| formula | symmetry | system | functional | result |
|---|---|---|---|---|
| Mn8FeCoGa2 | P-1 | - | PET-OMat-S (machine-learned potential) | bulk modulus 90 GPa |
| Sc2HfVO (scandium hafnium vanadium oxide) | P4/mmm | constrained to the Sc2HfNbO lattice | r²SCAN | density of states within about 0.2 eV of the Fermi level 0.750 states/eV per atom; spin polarisation near the Fermi level -4.64 %; largest spin moment on one atom 2.254 μB |
| Ga3Al3TeSe2S3 | P31m | +2% biaxial strain in the (0001) plane | HSE06+D3(BJ) | calculated smallest direct gap 1.934 eV; energy relative to the unstrained cell 7.095 meV/atom; mean in-plane stress, positive in tension 2.381 GPa |
| YAg2Al | P63/mmc | - | rMS-RPBEl | density of states within about 0.2 eV of the Fermi level 0.522 states/eV per atom |